DFT results

La2O(CN2)2 (C2/c)
functional: DFT-r2SCAN
formation energy from the elements: -1.47 eV per atom